With HSE06-D3(BJ)//r2SCAN+rVV10, we obtain for the reaction O-H* + SiCl4 + NMe3 → O-SiCl3* + NMe3·HCl (first ligand exchange) on α-cristobalite SiO2(101) with a single-silanol surface concentration of 4.9 × 10¹⁴ cm⁻² (simulation cell of area 1.63 nm²) a calculated thin-slab band gap with surface states for the starting surface of 7.75 eV, a highest occupied level of the slab relative to the vacuum level before the reaction of -9.19 eV, a lowest unoccupied orbital energy of the unreacted slab on the vacuum scale of -1.44 eV, a calculated thin-slab band gap including surface states after the reaction and removal of any gaseous product of 7.54 eV, a position of the slab's highest filled level on the vacuum scale following the reaction and release of any volatile product of -9.02 eV and a position of the reacted slab's lowest empty electronic state relative to E_vac after release of any product gas of -1.48 eV.